Calculated properties

With PBE0, we obtain for ordered Sn0.375Si0.625 [Amm2] (remark: doubtful: the step to a band edge, which was taken from another method's bands, may not hold here) a calculated minimum direct energy gap of 0.771 eV.
Calculations on SrAuAs [P6_3/mmc] (ε_biax = +1.5% in the (10-10) plane) with DFT (r2SCAN) yield a calculated energy gap of 0.00 eV.
With DFT (PBEsol), we obtain for VCoB2 [I-4m2] an enthalpy of formation of -0.66 eV/atom.
With LAK, we obtain for W4S5Se3 [P1] (remark: doubtful: it includes the strain energy of another functional's geometry) an energy per atom referenced to the Cm-ordered phase with 45% unlike pairs of -5.062 meV per atom.
With DFT (PBEsol), we obtain for Au3In2Ag [C2/m] a mass density of 13.50 g/cc, a mean NN distance of 2.753 Å, a lattice parameter a of 9.567 Å, a cell parameter along the b axis of 5.101 Å, a unit-cell parameter c of 5.645 Å and a lattice parameter β (conventional cell) of 124.0 degrees.
Calculations on a sheet of GeSb2S4 (under an in-plane biaxial strain of +0.5%) with DFT (PBEsol) yield a mean NN distance of 2.637 Å, an out-of-plane distance between the outermost atoms of 9.761 Å, a shortest bond length from Sb to its first coordination sphere of 2.641 Å and a d_max from Sb to its first coordination shell of 2.863 Å.
With GFN1-xTB (tight binding), we obtain for ordered W0.75Mo0.25S2 [Pmm2] (ε_biax = -0.5% in the (010) plane) (remark: doubtful) an electron effective mass m* of 0.93 m0.
Calculations on ordered In0.5Al0.5Sb [Cm] (ε_biax = -1% in the (100) plane) with DFT (PBE) yield a cell volume per atom of 25.7 A^3/atom.
Calculations on LiGaMo2O8 [P-1] with DFT (r2SCAN) yield a lowest zone-center optical phonon frequency (negative if imaginary) of 70.70 cm^-1, a ⟨ε_∞⟩ of 3.538 and a mean long-wavelength refractive index of 1.881.
Calculations on α-Ga4GeO8 with HSE06@PBE yield a calculated minimum direct energy gap of 4.098 eV.
Calculations on TaNb2C3 [Immm] ((001) plane strained biaxially by +2%, remaining dimensions unchanged) with PET-OMAD-S (machine-learned potential) yield an E(ε) − E(0) of 17.51 meV per atom and a mean in-plane normal stress in the tension-positive convention of 12.17 GPa.
With PET-OMat-S (machine-learned potential), we obtain for HfSiC2 [R3m] a K_0 of 159 GPa.
Calculations on Mg2Zn2STe3 [Pm] (+1.6% biaxial strain in the (001) plane) with PET-OMAD-S (machine-learned potential) yield an E(ε) − E(0) of 3.448 meV per atom and a mean in-plane normal stress in the tension-positive convention of 1.194 GPa.
Calculations on TiCoNiSi3 [R3m] (ε_biax = +1% in the (0001) plane) with PET-OMat-S (machine-learned potential) yield an E(ε) − E(0) of 2.140 meV per atom and a mean in-plane normal stress in the tension-positive convention of 2.405 GPa.
With mBJ, we obtain for ordered CaZr0.5Ti0.5O3 [Amm2] a calculated minimum direct energy gap of 4.269 eV.
With DFT (r2SCAN), we obtain for TaSi3C4 [P3m1] (-0.8% uniaxial strain along [0001]) a near-Fermi-level density of states (DOS, window half-width ≈ 0.2 eV) of 0.283 states/eV per atom.
Calculations on CdSnO3 [R3c] with DFT (PBEsol) yield a mass density of 7.421 g/cc, a mean NN distance of 2.088 Å, a lattice parameter a of 5.545 Å, a unit-cell parameter c of 14.07 Å and a smallest separation between any tin atom and another atom of 2.058 Å. When CdSnO3 (perovskite type, Pnma) is measured, the density is 7.615 g/cm³ (X-ray cell volume).
With DFT (PBEsol), we obtain for ordered Ge0.625Si0.375 [P3m1] (-0.8% [11-20] uniaxial strain) (remark: doubtful: the gap is so narrow that the bands may be crossed or inverted) a calculated minimum direct energy gap of 0.278 eV.
With CHGNet 0.3.0 (machine-learned potential), we obtain for ordered Zr0.5Ti0.5O2 [I-4m2] (-1.5% [001] uniaxial strain) a lowest zone-center optical phonon frequency (negative if imaginary) of -224.2 cm^-1.
With GFN1-xTB (tight binding), we obtain for TiO2 [P3_221] (ε_biax = +1.6% in the (0001) plane) (remark: without LO-TO splitting) a highest Γ-point phonon frequency of 825 cm^-1. As measured, unstrained TiO2 (rutile, P42/mnm) has a highest zone-centre phonon of 826 cm⁻¹ (single crystal, B2g mode).
With DFT (PBEsol), we obtain for Zr5Al2C3 [R-3m] (lattice fixed to that of Ti5Al2C3) (remark: doubtful) a near-Fermi-level density of states (DOS, window half-width ≈ 0.2 eV) of 0.576 states/eV per atom.
Calculations on ordered Cs0.5Rb0.5TlCl3 [F-43m] with DFT (PBEsol) yield a cell volume per atom of 33.4 A^3/atom.
With DFT (r2SCAN), we obtain for Li3NbS4 [P-43m] (ε_biax = +2.25% in the (001) plane) a cell volume per atom of 29.2 A^3/atom.
Calculations on HfTa4C5 [Immm] (-0.5% [001] uniaxial strain) with DFT (r2SCAN) yield a lattice parameter a of 3.183 Å, a cell parameter along the b axis of 4.505 Å, a unit-cell parameter c of 15.81 Å, a mass density of 14.10 g/cc, a mean NN distance of 2.233 Å and a shortest bond length from C to its first coordination sphere of 2.226 Å.